First-principles data

At the HSE06 level, ordered In₀.₇₅Al₀.₂₅N(112̄0) (R3̄m) (4.8 Å slab) shows a calculated band gap of 0.0 eV. According to r2SCAN, Rh₂MgSi (Cmcm) has a calculated band gap of 0.0 eV. According to r2SCAN, NiCo₂Fe₆Mn₆ (Cm) has a calculated band gap of 0.0 eV. According to HISS, the (100) surface of CaMnSb2 (P4/nmm) (8.6 Å film) (remark: not the ground state) has a calculated band gap of 0.0 eV.